Simulation summary

Crystal; Space group; Theory; Remark; Result
x-Ca2SiO4; P21/c; r2SCAN; -; stiffness coefficient c46 3.3 GPa
Cu4O(SeO3)3; P-1; r2SCAN; -; "stiffness coefficient c45 5.6 GPa; stiffness coefficient c46 -2.2 GPa; stiffness coefficient c56 0.9 GPa"
intermetallic YMg2Cu2; I4/mmm; r2SCAN; -; "stiffness coefficient c11 79.7 GPa; stiffness coefficient c12 63.2 GPa; stiffness coefficient c13 52.2 GPa; stiffness coefficient c33 110 GPa; stiffness coefficient c44 31.2 GPa; stiffness coefficient c66 46.0 GPa"
niobium tin antimonide Nb12Sn3Sb; Pmmm; r2SCAN; -; "stiffness coefficient c11 249 GPa; stiffness coefficient c12 134 GPa; stiffness coefficient c13 135 GPa; stiffness coefficient c22 248 GPa; stiffness coefficient c23 139 GPa; stiffness coefficient c33 247 GPa"
La3TiP5; P63/mcm; r2SCAN; -; "stiffness coefficient c11 136 GPa; stiffness coefficient c12 54.2 GPa; stiffness coefficient c13 51.5 GPa; stiffness coefficient c33 127 GPa; stiffness coefficient c44 52.9 GPa"
intermetallic Y2MgAg3; P-3m1; r2SCAN; -; "stiffness coefficient c11 101 GPa; stiffness coefficient c12 58.9 GPa; stiffness coefficient c13 50.5 GPa; stiffness coefficient c33 108 GPa; stiffness coefficient c44 18.3 GPa; stiffness coefficient c14 1.0 GPa"
intermetallic CaNi2Sn; P6_3/mmc; r2SCAN; -; "stiffness coefficient c11 183 GPa; stiffness coefficient c12 82.2 GPa; stiffness coefficient c13 17.9 GPa; stiffness coefficient c33 84.4 GPa; stiffness coefficient c44 17.9 GPa"
rhodium platinum germanide Rh3PtGe2; Pmc2_1; r2SCAN; -; "stiffness coefficient c11 315 GPa; stiffness coefficient c12 192 GPa; stiffness coefficient c13 178 GPa; stiffness coefficient c22 312 GPa; stiffness coefficient c23 187 GPa; stiffness coefficient c33 237 GPa"
Gd4CoCd; F-43m; r2SCAN; -; "stiffness coefficient c11 80.1 GPa; stiffness coefficient c12 34.8 GPa; stiffness coefficient c44 24.8 GPa"
SnNSe; P2_1/c; r²SCAN+rVV10; -; "stiffness coefficient c11 14.4 GPa; stiffness coefficient c12 -0.7 GPa; stiffness coefficient c13 2.2 GPa; stiffness coefficient c22 46.4 GPa; stiffness coefficient c23 23.5 GPa; stiffness coefficient c33 45.9 GPa"
Y3Zr; P-6m2; r2SCAN; -; "stiffness coefficient c11 97.5 GPa; stiffness coefficient c12 32.6 GPa; stiffness coefficient c13 23.4 GPa; stiffness coefficient c33 95.1 GPa; stiffness coefficient c44 29.1 GPa"
intermetallic La2Pt4Ga3Al; P-4m2; r2SCAN; elastically unstable; "stiffness coefficient c11 135 GPa; stiffness coefficient c12 98.9 GPa; stiffness coefficient c13 123 GPa; stiffness coefficient c33 163 GPa; stiffness coefficient c44 46.3 GPa; stiffness coefficient c66 -25.9 GPa"